DFT results

Crystal  Space group  System  Functional  Density of states within about 0.4 eV of the Fermi energy [states/eV per atom]
cubic TaMo15  Pm-3m  v_Mo^0 center (site 3 of 4), 32-atom cell  r²SCAN+SOC  0.573